At the r2SCAN meta-GGA level, La₃AlSn₃ (Cmcm, No. 63) shows an average volume per atom of 30.4 Å^3/atom. According to r2SCAN meta-GGA, SrLaAl₄ (F4̄3m, No. 216) has a net spin moment of 0.00 μ_B/atom. According to r²SCAN+rVV10, PbHo5Te5 (C2/m) has a rigidity modulus of 35 GPa and a Young modulus of 86 GPa. At the r2SCAN meta-GGA level, the (10-11) surface of SrNi2Ir3 (P6/mmm) (no spin) shows an E_surf of 2.04 J m⁻².